DFT results

Crystal, Symmetry, System, Method, Result
tetragonal ordered Pt2Si0.25Ge0.75, I4/mmm, -, PET-OMat-S (machine-learned potential), Hill shear modulus 55.69 GPa; aggregate Young's modulus Y (VRH) 151.4 GPa; C11 335.8 GPa; C12 98.03 GPa; C13 135.9 GPa; C33 222.6 GPa
defect chalcopyrite ZnGa2Te4, I-4, "neutral Ga vacancy (site 2 of 2), 35-atom cell, from the pure elements", GGA-PBE, defect formation enthalpy ΔH_f 2.08 eV
ScInAlGaO6, R3, -, GGA-PBEsol, C44 87.49 GPa; max. Γ phonon freq. (computed cell) 669.3 1/cm; enthalpy of mixing ΔH_mix from the R3 end members ScInGa2O6 and ScInAl2O6 -0.518 meV per atom; Poisson's ratio (Voigt–Reuss–Hill average) 0.304; polycrystalline P-wave velocity 7.589 km/s; polycrystalline shear wave velocity 4.029 km/s
trigonal PdNiAl3, P3m1, "(11-20) face, 8.1 Å thin film", DFT-LDA, mean nearest-neighbour distance 2.426 angstrom; film thickness measured between the outermost atomic centers 6.178 angstrom; minimum nearest-neighbour distance 2.343 angstrom